| formula | system | theory | remark | result |
|---|---|---|---|---|
| adsorbate-free Ir(111) surface | ordered monolayer of the sulfonic acid C12H26O3S (R-SO3H → RSO3* + ½ H2, R = dodecyl), areal density 4.49 nm⁻², 2-molecule supercell | optB88-vdW on rev-vdW-DF2 geometries | not checked against measurements; a thicker slab probably binds a little more strongly | average reaction energy per adsorbate (uncoated surface and gas as reference, negative = favourable) -2.37 eV |
| clean AlN(101̄0) | ordered monolayer of the carboxylic acid C13H26O2 (R-COOH → RCOO* + H*, R = dodecyl, H* on a surface anion), areal density 3.24 nm⁻², 1-molecule supercell | BEEF-vdW on rev-vdW-DF2 geometries | not checked against measurements | average reaction energy per adsorbate (uncoated surface and gas as reference, negative = favourable) -5.14 eV |
| bare GaN(10-10) | ordered monolayer of the alcohol C18H38O (R-OH → RO* + H*, R = octadecyl, H* on a surface anion), 2.43 molecules per nm², 2 per cell | BEEF-vdW on rev-vdW-DF2 geometries | not checked against measurements | average reaction energy per adsorbate (uncoated surface and gas as reference, negative = favourable) -3.23 eV |
| bare tetragonal SrTiO3(001), TiO2-ended | ordered monolayer of the carboxylic acid C13H26O2 (R-COOH → RCOO* + H*, R = dodecyl, H* on a surface anion), 3.3 molecules per nm², 1 per cell | optB88-vdW on rev-vdW-DF2 geometries | not checked against measurements | average reaction energy per adsorbate (uncoated surface and gas as reference, negative = favourable) -3.62 eV |
| bare WC(0001), ending in W | ordered monolayer of the carboxylic acid C11H5F17O2 (R-COOH → RCOO* + ½ H2, R = 1H,1H,2H,2H-perfluorodecyl), areal density 2.73 nm⁻², 1-molecule supercell | BEEF-vdW on rev-vdW-DF2 geometries | not checked against measurements; a carboxylate has bent over, and binds through its carbon too | average reaction energy per adsorbate (uncoated surface and gas as reference, negative = favourable) -1.91 eV |
| adsorbate-free Al(111) surface | ordered monolayer of the carboxylic acid C13H26O2 (R-COOH → RCOO* + ½ H2, R = dodecyl), areal density 4.84 nm⁻², 1-molecule supercell | optB88-vdW on rev-vdW-DF2 geometries | not checked against measurements; a thicker slab binds a little more weakly | average reaction energy per adsorbate (uncoated surface and gas as reference, negative = favourable) -3.24 eV |
| bare Au(111) | ordered monolayer of the phosphonic acid C4H11O3P (R-PO(OH)2 → RPO3* + H2, R = butyl), 3.43 molecules per nm², 1 per cell | BEEF-vdW on rev-vdW-DF2 geometries | not checked against measurements; without the herringbone reconstruction | average reaction energy per adsorbate (uncoated surface and gas as reference, negative = favourable) 1.54 eV; work function of the bare surface 5.35 eV |
| adsorbate-free Rh(111) surface | ordered monolayer of the thiol C11H24OS (R-SH → RS* + ½ H2, R = 11-hydroxyundecyl), areal density 4.02 nm⁻², 1-molecule supercell | rev-vdW-DF2 | not checked against measurements | average reaction energy per adsorbate (uncoated surface and gas as reference, negative = favourable) -2.96 eV; areal reaction energy ΔE/A (uncoated surface and gas as reference, ΔE < 0 favorable) -11.9 eV/nm²; work function of the bare surface 5.47 eV |
| bare anatase TiO2(101) | ordered monolayer of the thiol C11H25NS (R-SH → RS* + H*, R = 11-aminoundecyl, H* on a surface anion), 5.17 molecules per nm², 2 per cell | r2SCAN+rVV10 on rev-vdW-DF2 geometries | not checked against measurements; protons moved, so the layer isn't quite the equation's product | average reaction energy per adsorbate (uncoated surface and gas as reference, negative = favourable) -1.85 eV |
| bare wurtzite ZnO(10-10) | ordered monolayer of the carboxylic acid C7H5F9O2 (R-COOH → RCOO* + H*, R = 1H,1H,2H,2H-perfluorohexyl, H* on a surface anion), 1.99 molecules per nm², 1 per cell | BEEF-vdW on rev-vdW-DF2 geometries | not checked against measurements | average reaction energy per adsorbate (uncoated surface and gas as reference, negative = favourable) -2.74 eV |
| clean NiAl(110) | ordered monolayer of the amine C6H7N (R-NH2 → RNH2*, R = phenyl), areal density 4.33 nm⁻², 2-molecule supercell | optB88-vdW on rev-vdW-DF2 geometries | not checked against measurements | average reaction energy per adsorbate (uncoated surface and gas as reference, negative = favourable) -1.05 eV |
| ZrO₂(001) (monoclinic, clean surface) | ordered monolayer of the carboxylic acid C7H6O2 (R-COOH → RCOO* + H*, R = phenyl, H* on a surface anion), areal density 2.48 nm⁻², 2-molecule supercell | rev-vdW-DF2 | not checked against measurements; the surface may rebuild to a lower form; includes a rearrangement of the surface | average reaction energy per adsorbate (uncoated surface and gas as reference, negative = favourable) -2.71 eV; areal reaction energy ΔE/A (uncoated surface and gas as reference, ΔE < 0 favorable) -6.7 eV/nm² |